Task: estimate the r²SCAN and HSE06 result for orthorhombic europium thioaluminate [No. 66].
Answer: max. polar LO freq. 517 1/cm

Q: What does r²SCAN give for orthorhombic LiSiB6 [No. 64]?
A: The max. polar LO freq. is 955 1/cm.

Task: estimate the r²SCAN result for PbSb2O6-type calcium metaantimonate [No. 162].
Answer: max. polar LO freq. 707 1/cm

Task: estimate the r²SCAN result for orthorhombic BaNd2O4 [No. 62].
Answer: max. polar LO freq. 569 1/cm

Q: What does r²SCAN and r²SCAN+rVV10 give for Ca3TeS2 [P-3m1]?
A: The max. polar LO freq. is 321 1/cm.

Task: estimate the r²SCAN result for rhombohedral LaInPO [No. 166].
Answer: max. polar LO freq. 521 1/cm

Task: estimate the r²SCAN result for tetragonal AgCuCdSiS4 [No. 82].
Answer: max. polar LO freq. 523 1/cm

Task: estimate the r²SCAN result for tetragonal Ca4Al6CrO16 [No. 82].
Answer: max. polar LO freq. 986 1/cm

Q: What does r²SCAN give for triclinic magnesium pyrovanadate?
A: The max. polar LO freq. is 1052 1/cm.

Q: What does r²SCAN give for ErCuW2O8 [P-1]?
A: The max. polar LO freq. is 915 1/cm.

Task: estimate the r²SCAN result for tetragonal SrB2C2 [No. 140].
Answer: max. polar LO freq. 1220 1/cm

Task: estimate the r²SCAN and r²SCAN+rVV10 result for monoclinic hafnium trisulfide [No. 11].
Answer: max. polar LO freq. 531 1/cm

Q: What does r²SCAN give for LuCuO3 [Pnma]?
A: The max. polar LO freq. is 675 1/cm.

Q: What does r²SCAN and r²SCAN+rVV10 give for RbMgCl3 [P63/mmc]?
A: The max. polar LO freq. is 355 1/cm.

Q: What does r²SCAN and HSE06 give for monoclinic La5Ta2O12 [No. 12]?
A: The max. polar LO freq. is 696 1/cm.

Task: estimate the r²SCAN result for LiLaP4O12 [C2/c].
Answer: max. polar LO freq. 1328 1/cm

Task: estimate the r²SCAN and r²SCAN+rVV10 result for orthorhombic BaAl2Te2Se2 [No. 66].
Answer: max. polar LO freq. 381 1/cm

Task: estimate the r²SCAN and r²SCAN+rVV10 result for Ba3TiS5 [I4/mcm].
Answer: max. polar LO freq. 500 1/cm

Task: estimate the r²SCAN and r²SCAN+rVV10 result for rhombohedral HgAsP [No. 160].
Answer: max. polar LO freq. 427 1/cm

Task: estimate the r²SCAN and r²SCAN+rVV10 result for WOF4 [I4].
Answer: max. polar LO freq. 1032 1/cm

Q: What does r²SCAN+U and HSE06 give for tetragonal barium cobalt vanadate [No. 142]?
A: The max. polar LO freq. is 904 1/cm.

Task: estimate the r²SCAN result for X1-YSO.
Answer: max. polar LO freq. 1067 1/cm

Q: What does r²SCAN give for triclinic BaLaZnNbO6 [No. 1]?
A: The max. polar LO freq. is 754 1/cm.

Task: estimate the r²SCAN and r²SCAN+rVV10 result for orthorhombic TlBr2 [No. 52].
Answer: max. polar LO freq. 207 1/cm